1. lone nickel atom on a free-standing one-layer 1H-MoTe₂ membrane with one vacant Te column (two Te atoms missing): rev-vdW-DF2 on r2SCAN+rVV10 geometries (remark: not checked against measurements) penetration barrier through the sheet from the landing site 0.78 eV
2. one Cs atom on suspended graphene bearing a triple-vacancy defect: HSE06+rVV10 on r2SCAN+rVV10 geometries (remark: not checked against measurements) penetration barrier through the sheet from the landing site 6.08 eV
3. V (single atom) / free-standing pristine 1L 1T-PtSe₂: rev-vdW-DF2 on r2SCAN+rVV10 geometries (remark: not checked against measurements; a trap on the path costs more to leave) penetration barrier through the sheet from the landing site 0.28 eV
4. one W atom on free-standing monolayer 1T-HfSe2 with two Se vacancies, one in each face and as close as they can be: HSE06+rVV10 on r2SCAN+rVV10 geometries (remark: not checked against measurements; may not be converged; the empty opening is metastable; assumes that the spin changes freely) penetration barrier through the sheet from the landing site 1.18 eV
5. one Cr atom on free-standing monolayer h-BN with a single B vacancy, at 4% biaxial tension: RPBE on r2SCAN+rVV10 geometries (remark: not checked against measurements; leaving the opening costs more) penetration barrier through the sheet from the landing site 0.73 eV
6. one Mn atom on free-standing monolayer 1H-TaS2 with one S vacancy in the upper face: r2SCAN+rVV10 on rev-vdW-DF2 geometries (remark: not checked against measurements; assumes that the spin changes freely; noisy, as this method makes the sheet falsely magnetic) through-layer migration barrier for an atom landing on the upper face, relative to its landing site 2.96 eV, E_a for penetration of the sheet from below, from the landing site 2.98 eV
7. one Fe atom on free-standing graphene with a six-atom hole (one ring) whose 6 rim atoms each carry one H: rev-vdW-DF2 on r2SCAN+rVV10 geometries (remark: not checked against measurements; a lower path may be missing) penetration barrier through the sheet from the landing site 1.15 eV
8. one Ti atom on free-standing monolayer h-BN with a six-atom hole (one ring): r2SCAN+rVV10 (remark: not checked against measurements; the atom falls into the opening, which then holds it; leaving the opening costs more) penetration barrier through the sheet from the landing site 0.00 eV
9. one V adatom on free-standing monolayer h-BN with a tetravacancy (one N and its three neighbours removed) with O substituted at all 6 rim sites: HSE06+rVV10 on r2SCAN+rVV10 geometries (remark: not checked against measurements; assumes that the spin changes freely) penetration barrier through the sheet from the landing site 0.04 eV
10. Sc (single atom) / free-standing pristine 1L 1T-PtS₂: rev-vdW-DF2 on r2SCAN+rVV10 geometries (remark: not checked against measurements; a trap on the path costs more to leave) penetration barrier through the sheet from the landing site 0.56 eV
11. pristine free-standing h-BN monolayer with one P atom on its surface: r2SCAN+rVV10 (remark: r2SCAN+rVV10 missed the one such barrier measured; bonds of the sheet break open; the guest pulls one of the sheet's atoms from its place; the atom probably desorbs more easily than it passes; assumes that the spin changes freely) penetration barrier through the sheet from the landing site 5.90 eV
12. single Mn atom on free-standing monolayer 1H-WS₂ with one S of the top layer substituted by O: HSE06+rVV10 on r2SCAN+rVV10 geometries (remark: not checked against measurements; assumes that the spin changes freely) through-layer migration barrier for an atom landing on the upper face, relative to its landing site 4.42 eV, E_a for penetration of the sheet from below, from the landing site 3.96 eV
13. one molybdenum atom on an unsupported GaSe monolayer with one selenium vacancy on the upper side: RPBE on r2SCAN+rVV10 geometries (remark: not checked against measurements; the top is a crossing of two electronic states; a trap on the path costs more to leave; from below, a trap on the path costs more to leave; leaving the opening costs more) through-layer migration barrier for an atom landing on the upper face, relative to its landing site 1.57 eV, E_a for penetration of the sheet from below, from the landing site 0.07 eV
14. one Cu atom on free-standing graphene with a divacancy whose 4 rim atoms each carry one H: rev-vdW-DF2 on r2SCAN+rVV10 geometries (remark: not checked against measurements) penetration barrier through the sheet from the landing site 0.96 eV
15. single Co atom on freestanding 1T-HfS₂ monolayer with two S vacancies at nearest sites on opposite faces: HSE06+rVV10 on r2SCAN+rVV10 geometries (remark: not checked against measurements) penetration barrier through the sheet from the landing site 1.52 eV
16. single Mo atom on free-standing graphene with an N-doped divacancy (4 rim C atoms replaced by N): rev-vdW-DF2 on r2SCAN+rVV10 geometries (remark: not checked against measurements; leaving the opening costs more) penetration barrier through the sheet from the landing site 0.49 eV
17. Ni (single atom) / free-standing pristine 1L 1T-PtS₂: r2SCAN+rVV10 (remark: not checked against measurements; may not be converged) penetration barrier through the sheet from the landing site 2.19 eV
18. single antimony adatom on suspended monolayer MoS₂ (1H polytype) without defects: rev-vdW-DF2 on r2SCAN+rVV10 geometries (remark: not checked against measurements) penetration barrier through the sheet from the landing site 6.07 eV
19. single K atom on S-deficient freestanding monolayer 1T-ZrS₂, one S atom removed from the top surface: RPBE on r2SCAN+rVV10 geometries (remark: not checked against measurements) through-layer migration barrier for an atom landing on the upper face, relative to its landing site 3.69 eV, E_a for penetration of the sheet from below, from the landing site 3.92 eV, barrier to cross the sheet from its most stable binding site 3.97 eV
20. one indium atom on free-standing graphene with a single carbon vacancy whose 3 rim atoms are replaced by nitrogen: rev-vdW-DF2 on r2SCAN+rVV10 geometries (remark: not checked against measurements) penetration barrier through the sheet from the landing site 5.28 eV
21. one Al atom on free-standing monolayer h-BN with a single N vacancy: r2SCAN+rVV10 (remark: not checked against measurements) through-layer migration barrier for an atom landing on the upper face, relative to its landing site 2.49 eV, E_a for penetration of the sheet from below, from the landing site 2.49 eV
22. Zn single atom on suspended monolayer h-BN with a single V_N defect: r2SCAN+rVV10 (remark: not checked against measurements) through-layer migration barrier for an atom landing on the upper face, relative to its landing site 3.33 eV, E_a for penetration of the sheet from below, from the landing site 3.33 eV
23. one Ni atom on free-standing monolayer 1H-MoS2 with two neighbouring S vacancies in the upper face: RPBE on r2SCAN+rVV10 geometries (remark: not checked against measurements; the top is a crossing of two electronic states; assumes that the spin changes freely) through-layer migration barrier for an atom landing on the upper face, relative to its landing site 3.13 eV, E_a for penetration of the sheet from below, from the landing site 2.31 eV
24. one Ga atom on free-standing monolayer 1H-WSe2 with one Se vacancy in the upper face: rev-vdW-DF2 on r2SCAN+rVV10 geometries (remark: not checked against measurements; assumes that the spin changes freely) through-layer migration barrier for an atom landing on the upper face, relative to its landing site 3.92 eV, E_a for penetration of the sheet from below, from the landing site 3.46 eV
25. Zr single atom on suspended monolayer h-BN with a single V_N defect: rev-vdW-DF2 on r2SCAN+rVV10 geometries (remark: not checked against measurements; a trap on the path costs more to leave) through-layer migration barrier for an atom landing on the upper face, relative to its landing site 3.10 eV, E_a for penetration of the sheet from below, from the landing site 3.10 eV
26. one Li atom adsorbed on 4% biaxially tensile-strained free-standing pristine monolayer 1H-MoS₂: HSE06+rVV10 on r2SCAN+rVV10 geometries (remark: not checked against measurements; assumes that the spin changes freely) penetration barrier through the sheet from the landing site 3.07 eV
27. Na adatom on free-standing 1H-WS₂ monolayer with a W monovacancy: r2SCAN+rVV10 (remark: not checked against measurements; leaving the opening costs more) penetration barrier through the sheet from the landing site 1.17 eV
28. single Cu atom on freestanding 1T-HfS₂ monolayer with two S vacancies at nearest sites on opposite faces: r2SCAN+rVV10 (remark: not checked against measurements) penetration barrier through the sheet from the landing site 1.01 eV
29. one Pd atom on free-standing pristine graphene sheet under 6% biaxial tension: rev-vdW-DF2 on r2SCAN+rVV10 geometries (remark: not checked against measurements) penetration barrier through the sheet from the landing site 5.66 eV
30. one Ca atom on free-standing monolayer 1H-WS2 with two S vacancies, one in each face and as close as they can be: RPBE on r2SCAN+rVV10 geometries (remark: not checked against measurements) penetration barrier through the sheet from the landing site 7.57 eV
31. single Sn atom on free-standing monolayer 1H-MoS₂ with one S of the top layer substituted by O: RPBE on r2SCAN+rVV10 geometries (remark: not checked against measurements; assumes that the spin changes freely) through-layer migration barrier for an atom landing on the upper face, relative to its landing site 5.97 eV, E_a for penetration of the sheet from below, from the landing site 6.00 eV
32. one Zr atom on free-standing monolayer 1T-SnS2 with one S vacancy in the upper face: HSE06+rVV10 on r2SCAN+rVV10 geometries (remark: not checked against measurements; may not be converged; a trap on the path costs more to leave; from below, a trap on the path costs more to leave; the highest hop lies on one face, not in the crossing) through-layer migration barrier for an atom landing on the upper face, relative to its landing site 0.66 eV, E_a for penetration of the sheet from below, from the landing site 1.35 eV